DFT results

Q: What does B3LYP-D4/C-PCM give for the aqueous cleavage of the B-F bond of [BF3-F]⁻ by OH⁻ (3 further explicit waters, etchant at 1 mol/L, direct path with no adduct) (remark: this method missed its lab check; continuum solvation is poor at so high a charge)?
A: The Gibbs free energy increase at 25 °C between the two points that define the ωB97M-V barrier is 191.6 kJ mol⁻¹.

Q: What does B3LYP-D4/C-PCM give for the aqueous cleavage of the Si-N bond of Si(OH)-NH at a corner of the cage Si4(NH)6, whose other corners bear H (a cluster model of silicon nitride) by acid hydrolysis with H3O⁺ (3 further explicit waters, etchant at 1 mol/L, associative path) (remark: this method missed its lab check; ωB97M-V's Si-N barriers are far below those from measured etch rates)?
A: The Gibbs free energy increase at 25 °C between the two points that define the ωB97M-V barrier is 26.4 kJ mol⁻¹.

Task: estimate the B3LYP-D4/C-PCM result for the aqueous cleavage of the P-O bond of PO(OH)2-OSi(OH)3 (a cluster model of phosphosilicate glass) by F⁻ (3 further explicit waters, etchant at 1 mol/L, associative path) (remark: this method missed its lab check).
Answer: Gibbs free energy increase at 25 °C between the two points that define the ωB97M-V barrier 132.2 kJ mol⁻¹

Task: estimate the B3LYP-D4/C-PCM result for the aqueous Si(SiH<sub>3</sub>)<sub>3</sub>–Cl + F⁻ reaction (Si–Cl scission, cluster model of Si after halogen etching) (3 further explicit waters, etchant at 1 mol/L, associative path) (remark: this method missed its lab check; rough, as its top isn't a saddle).
Answer: Gibbs free energy increase at 25 °C between the two points that define the ωB97M-V barrier 34.2 kJ mol⁻¹

Q: What does B3LYP-D4/C-PCM give for the aqueous cleavage of the Ge-H bond of GeH(SiH3)(OH)-H (a cluster model of SiGe) by HF (3 further explicit waters, etchant at 1 mol/L, associative path) (remark: this method missed its lab check; ωB97M-V's barriers for Ge and SiGe are far above those from measured etch rates)?
A: The Gibbs free energy increase at 25 °C between the two points that define the ωB97M-V barrier is 126.6 kJ mol⁻¹.

Task: estimate the B3LYP-D4/C-PCM result for aqueous Si-O scission with F⁻ as the etching species (Si(OH)F<sub>2</sub>-OSiH<sub>3</sub> cluster for SiO<sub>2</sub>) (no further explicit waters, etchant at 1 mol/L, associative path) (remark: this method missed its lab check; with so few waters the separated reactants lie too high, so the etchant seems too reactive).
Answer: Gibbs free energy increase at 25 °C between the two points that define the ωB97M-V barrier 94.3 kJ mol⁻¹

Task: estimate the B3LYP-D4/C-PCM result for F⁻-induced Si–N bond scission in Si(NH<sub>2</sub>)<sub>2</sub>F-NHSiH<sub>3</sub> (a cluster representing silicon nitride) in water (4 further explicit waters, etchant at 1 mol/L, associative path) (remark: this method missed its lab check; probably overstates the barrier, as another protonated group would leave first; ωB97M-V's Si-N barriers are far below those from measured etch rates).
Answer: Gibbs free energy increase at 25 °C between the two points that define the ωB97M-V barrier 89.1 kJ mol⁻¹

Task: estimate the B3LYP-D4/C-PCM result for the aqueous cleavage of the Si-N bond of Si(OH)3-NH2 (a cluster model of silicon nitride) by F⁻ (no further explicit waters, etchant at 1 mol/L, associative path) (remark: this method missed its lab check; with so few waters the separated reactants lie too high, so the etchant seems too reactive; ωB97M-V's Si-N barriers are far below those from measured etch rates).
Answer: Gibbs free energy increase at 25 °C between the two points that define the ωB97M-V barrier 59.9 kJ mol⁻¹

Q: What does B3LYP-D4/C-PCM give for Si-O scission by HF with HCl (aqueous, SiO<sub>2</sub> modeled as the cluster Si(OSiH<sub>3</sub>)<sub>2</sub>(OH)-OSiH<sub>3</sub>) (3 further explicit waters, etchant at 1 mol/L, its parts already together, associative path) (remark: this method missed its lab check)?
A: The Gibbs free energy increase at 25 °C between the two points that define the ωB97M-V barrier is 74.1 kJ mol⁻¹.

Q: What does B3LYP-D4/C-PCM give for the aqueous cleavage of the Si-C bond of Si(OH)3-C≡CH (a cluster model of a low-k film, as made or after a plasma) by acid hydrolysis with H3O⁺ (3 further explicit waters, etchant at 1 mol/L, associative path) (remark: this method missed its lab check; probably too high, as the hydronium must stay beside the bond)?
A: The Gibbs free energy increase at 25 °C between the two points that define the ωB97M-V barrier is 164.2 kJ mol⁻¹.

Q: What does B3LYP-D4/C-PCM give for oxidation by aqueous H<sub>2</sub>O<sub>2</sub> of the Ge–H bond in SiGe modeled as a GeH(SiH<sub>3</sub>)<sub>2</sub>–H cluster (3 further explicit waters, etchant at 1 mol/L, one-step oxidation) (remark: this method missed its lab check; B3LYP-D4 and ωB97M-V disagree, so the saddle may be misplaced; ωB97M-V's barriers for Ge and SiGe are far above those from measured etch rates)?
A: The Gibbs free energy increase at 25 °C between the two points that define the ωB97M-V barrier is 117.4 kJ mol⁻¹.

Q: What does B3LYP-D4/C-PCM give for the aqueous cleavage of the Al-Sb bond of Al(OH)2(H2O)-SbH2 (a cluster model of AlSb) by H3PO4 (3 further explicit waters, etchant at 1 mol/L, a path on which the metal first binds the new group) (remark: this method missed its lab check; the metal has fewer neighbors than in many solids, so may react far more easily than its film; the metal may hold too few waters; ωB97M-V's barriers on metals are below measured ones)?
A: The Gibbs free energy increase at 25 °C between the two points that define the ωB97M-V barrier is 43.1 kJ mol⁻¹.

Task: estimate the B3LYP-D4/C-PCM result for the aqueous cleavage of the Si-O bond of Si(OH)-O at a corner of the cube Si8O12, whose other corners bear H (a cluster model of SiO2) by HF (3 further explicit waters, etchant at 1 mol/L, associative path) (remark: this method missed its lab check).
Answer: Gibbs free energy increase at 25 °C between the two points that define the ωB97M-V barrier 66.7 kJ mol⁻¹

Q: What does B3LYP-D4/C-PCM give for the aqueous cleavage of the Si-O bond of Si((CH2)3NH2)(OH)2-OSiH3 (a cluster model of a low-k film or a silane's monolayer) by HF (3 further explicit waters, etchant at 1 mol/L, associative path) (remark: this method missed its lab check)?
A: The Gibbs free energy increase at 25 °C between the two points that define the ωB97M-V barrier is 68.4 kJ mol⁻¹.

Q: What does B3LYP-D4/C-PCM give for the aqueous cleavage of the Si-N bond of Si(OSi(OH)3)(OH)2-NHSiH3 (a cluster model of nitride with silica on it) by water (3 further explicit waters, in pure water, associative path) (remark: this method missed its lab check; ωB97M-V's Si-N barriers are far below those from measured etch rates)?
A: The Gibbs free energy increase at 25 °C between the two points that define the ωB97M-V barrier is 66.0 kJ mol⁻¹.

Q: What does B3LYP-D4/C-PCM give for the aqueous cleavage of the Si-N bond of Si(NH2)2(OH)-NHSiH3 (a cluster model of silicon nitride) by H2F3⁻ (3 further explicit waters, etchant at 1 mol/L, associative path) (remark: this method missed its lab check; probably overstates the barrier, as another protonated group would leave first; ωB97M-V's Si-N barriers are far below those from measured etch rates)?
A: The Gibbs free energy increase at 25 °C between the two points that define the ωB97M-V barrier is 44.6 kJ mol⁻¹.

Task: estimate the B3LYP-D4/C-PCM result for Si-Si bond cleavage in Si(OH)<sub>3</sub>-SiH<sub>2</sub>OH (a cluster model of silicon) by HF in aqueous solution (3 further explicit waters, etchant at 1 mol/L, associative path) (remark: this method missed its lab check).
Answer: Gibbs free energy increase at 25 °C between the two points that define the ωB97M-V barrier 89.7 kJ mol⁻¹

Task: estimate the B3LYP-D4/C-PCM result for the aqueous cleavage of the Si-H bond of Si(OSiH3)3-H (a cluster model of silicon's native oxide) by HF with HCl (3 further explicit waters, etchant at 1 mol/L, its parts already together, associative path) (remark: this method missed its lab check).
Answer: Gibbs free energy increase at 25 °C between the two points that define the ωB97M-V barrier 111.7 kJ mol⁻¹

Q: What does B3LYP-D4/C-PCM give for hydrolysis of the Y–O bond in the Y<sub>2</sub>O<sub>3</sub> cluster model Y(OH)F(H<sub>2</sub>O)-OY(OH)<sub>2</sub>(H<sub>2</sub>O) by H2O in aqueous solution (3 further explicit waters, in pure water, hydrolysis) (remark: this method missed its lab check; the metal has fewer neighbors than in many solids, so may react far more easily than its film; the metal may hold too few waters; ωB97M-V's barriers on metals are below measured ones; forms with a further bridge, which can be much lower, were left out)?
A: The Gibbs free energy increase at 25 °C between the two points that define the ωB97M-V barrier is 41.1 kJ mol⁻¹.

Q: What does B3LYP-D4/C-PCM give for the aqueous cleavage of the Si-O bond of Si(OSi(OH)3)(OH)2-OSi(OH)3 (a cluster model of SiO2) by HF with H3O⁺ (3 further explicit waters, etchant at 1 mol/L, its parts already together, associative path) (remark: this method missed its lab check)?
A: The Gibbs free energy increase at 25 °C between the two points that define the ωB97M-V barrier is 47.3 kJ mol⁻¹.

Q: What does B3LYP-D4/C-PCM give for the breaking of the Sn-O bond in a cluster model of SnO<sub>2</sub>, Sn(OH)<sub>3</sub>-OSn(OH)<sub>3</sub>, on reaction with OH⁻ in the aqueous phase (6 further explicit waters, etchant at 1 mol/L, hydrolysis) (remark: this method missed its lab check; rough, as its top isn't a saddle; the metal has fewer neighbors than in many solids, so may react far more easily than its film; the metal may hold too few waters; ωB97M-V's barriers on metals are below measured ones; forms with a further bridge, which can be much lower, were left out)?
A: The Gibbs free energy increase at 25 °C between the two points that define the ωB97M-V barrier is 30.9 kJ mol⁻¹.

Task: estimate the B3LYP-D4/C-PCM result for the wet chemical oxidation of the Ge-Si bond in SiGe (cluster model Ge(OH)<sub>3</sub>-SiH<sub>3</sub>) by HO<sub>2</sub>⁻ in water (3 further explicit waters, etchant at 1 mol/L, multistep oxidation) (remark: this method missed its lab check; ωB97M-V's barriers for Ge and SiGe are far above those from measured etch rates).
Answer: Gibbs free energy increase at 25 °C between the two points that define the ωB97M-V barrier 68.9 kJ mol⁻¹

Q: What does B3LYP-D4/C-PCM give for the aqueous oxidation of the Si-H bond of Si(OSiH3)3-H (a cluster model of silicon's native oxide) by HOCl (3 further explicit waters, etchant at 1 mol/L, multistep oxidation) (remark: this method missed its lab check)?
A: The Gibbs free energy increase at 25 °C between the two points that define the ωB97M-V barrier is 97.5 kJ mol⁻¹.

Task: estimate the B3LYP-D4/C-PCM result for hydrolysis of the Sc–O bond in the Sc<sub>2</sub>O<sub>3</sub> cluster model Sc(OH)F(H<sub>2</sub>O)-OSc(OH)<sub>2</sub>(H<sub>2</sub>O) by H2O in aqueous solution (3 further explicit waters, in pure water, hydrolysis) (remark: this method missed its lab check; the metal has fewer neighbors than in many solids, so may react far more easily than its film; the metal may hold too few waters; ωB97M-V's barriers on metals are below measured ones; forms with a further bridge, which can be much lower, were left out).
Answer: Gibbs free energy increase at 25 °C between the two points that define the ωB97M-V barrier 39.9 kJ mol⁻¹